{"compound": "GaIn8Ag3", "space_group": "C2, monoclinic", "system": "(13-1) face", "method": "r²SCAN", "surface formation energy [J/m2]": 0.58}